According to r²SCAN, Ca6MgAg [I4/mmm] has an interband imaginary permittivity ε″ at 0.5 eV of 43, an interband imaginary permittivity ε″ at 0.75 eV of 22, an interband imaginary permittivity ε″ at 1 eV of 14, an interband imaginary permittivity ε″ at 1.25 eV of 14, an interband imaginary permittivity ε″ at 1.5 eV of 6.9 and an interband imaginary permittivity ε″ at 2 eV of 3.5.

According to r²SCAN, AgZn$_{3}$Ga$_{4}$ intermetallic [C2/m, #12] has an interband imaginary permittivity ε″ at 3 eV of 8.3 and an interband imaginary permittivity ε″ at 5 eV of 2.0.

According to r²SCAN, Sc$_{3}$Cu$_{4}$Ge$_{2}$Si$_{2}$ [Immm, #71] has an interband imaginary permittivity ε″ at 3 eV of 17 and an interband imaginary permittivity ε″ at 5 eV of 9.9.

At the r²SCAN level, LaCuAuIn intermetallic [F$\bar{4}$3m, #216] shows an interband imaginary permittivity ε″ at 0.5 eV of 52, an interband imaginary permittivity ε″ at 0.75 eV of 73, an interband imaginary permittivity ε″ at 1 eV of 56, an interband imaginary permittivity ε″ at 1.25 eV of 39, an interband imaginary permittivity ε″ at 1.5 eV of 30 and an interband imaginary permittivity ε″ at 2 eV of 11.

According to r²SCAN, MgRhBi2 [P-3m1] has an interband imaginary permittivity ε″ at 0.5 eV of 35, an interband imaginary permittivity ε″ at 0.75 eV of 28, an interband imaginary permittivity ε″ at 1 eV of 30, an interband imaginary permittivity ε″ at 1.25 eV of 33, an interband imaginary permittivity ε″ at 1.5 eV of 33 and an interband imaginary permittivity ε″ at 2 eV of 22.

At the r²SCAN level, La$_{2}$Rh$_{7}$ intermetallic [R$\bar{3}$m, #166] shows an interband imaginary permittivity ε″ at 0.5 eV of 106, an interband imaginary permittivity ε″ at 0.75 eV of 63, an interband imaginary permittivity ε″ at 1 eV of 44, an interband imaginary permittivity ε″ at 1.25 eV of 44, an interband imaginary permittivity ε″ at 1.5 eV of 42 and an interband imaginary permittivity ε″ at 2 eV of 26.

According to r²SCAN, BaPd$_{4}$In$_{2}$Sn intermetallic [R$\bar{3}$m, #166] has an interband imaginary permittivity ε″ at 3 eV of 7.8 and an interband imaginary permittivity ε″ at 5 eV of 5.1.

At the r²SCAN level, ScPdPtAu [I-4m2] shows an interband imaginary permittivity ε″ at 3 eV of 20 and an interband imaginary permittivity ε″ at 5 eV of 8.5.